Simulation summary

We ran r2SCAN+rVV10 on P63/mmc GaS(0001) on P42/ncm AuI(001) and found that its W_sep is 0.201 J/m^2, its shortest interfacial contact distance is 3.69 Å and its dipole-induced potential shift at the interface is 0.0551 eV. We ran r2SCAN+rVV10 on Pa-3 MgTe2(110) on R3m BaTiO3(11-20) and found that its W_sep is 0.982 J/m^2, its shortest interfacial contact distance is 1.94 Å and its dipole-induced potential shift at the interface is 1.17 eV. We ran r2SCAN+rVV10 on the rhombohedral Sb2Te3 (0001)/orthorhombic PbO (100) interface and found that its W_sep is 0.330 J/m^2, its shortest interfacial contact distance is 3.85 Å and its dipole-induced potential shift at the interface is 0.252 eV. We ran r2SCAN+rVV10 on the trigonal Ta2C (10-10)/orthorhombic Nb2C (100) interface and found that its W_sep is 7.81 J/m^2, its shortest interfacial contact distance is 2.19 Å and its contact potential difference Φ(Ta2C) − Φ(Nb2C) is 0.364 eV. We ran r2SCAN+rVV10 on the cubic Cs2TeBr6 (111)/cubic PbSe (111) interface and found that its W_sep is 0.219 J/m^2, its shortest interfacial contact distance is 3.37 Å and its dipole-induced potential shift at the interface is -0.0121 eV. We ran r2SCAN+rVV10 on Pd(111) on Mg-ended KMgF3(001) (cubic perovskite structure) (remark: this method failed a lab check: a work of adhesion's change between two substrates) and found that its W_sep is 0.620 J/m^2, its work of adhesion (capped at twice the metal surface energy) is 0.620 J/m^2 and its contact angle θ is 132 deg. We ran r2SCAN+rVV10 on the hexagonal BaAg5 (10-10)/tetragonal WB (112) interface and found that its W_sep is 1.92 J/m^2, its shortest interfacial contact distance is 2.30 Å and its contact potential difference Φ(BaAg5) − Φ(WB) is -0.700 eV. When Nb (110) deposited on Ta2C (01−11) is calculated with r2SCAN+rVV10, the W_sep is 4.21 J/m^2, the work of adhesion (capped at twice the metal surface energy) is 4.21 J/m^2, the contact angle θ is 45.7 deg and the interfacial separation is 2.16 Å. When Fm-3m Ag(110) on Ia-3 In2O3(110) is calculated with r2SCAN+rVV10 (remark: this method failed a lab check: work of separation), the W_sep is 1.32 J/m^2. When Ni (111) deposited on ZrO2-terminated BaZrO3 (001) is calculated with r2SCAN+rVV10 (remark: this method failed a lab check: a work of adhesion's change between two substrates), the W_sep is 1.56 J/m^2, the work of adhesion (capped at twice the metal surface energy) is 1.56 J/m^2 and the contact angle θ is 112 deg. When the orthorhombic MoP2 (010)/orthorhombic PtO2 (110) interface is calculated with r2SCAN+rVV10 (remark: this method failed a lab check: work of separation), the W_sep is 2.33 J/m^2. When the cubic La (100)/body-centered tetragonal In (001) interface is calculated with r2SCAN+rVV10, the W_sep is 1.84 J/m^2, the shortest interfacial contact distance is 3.26 Å and the contact potential difference Φ(La) − Φ(In) is -1.14 eV.